ZnCdTe2 in P-4m2, +3% uniaxial strain along [110], other dimensions held
functional: RS-DDH
computed band gap: 1.39 eV

tetragonal yttrium scandium nitride (YSc₄N₅) in No. 87
functional: HSE
computed band gap: 0.99 eV

In4N3P in Cm
functional: HSE
computed band gap: 0.21 eV

monoclinic W-Cu-Al compound W₃Cu₂Al₄ in No. 12, cell parameters taken from Ti₃Cu₂Al₄
functional: GAM
computed band gap: 0.00 eV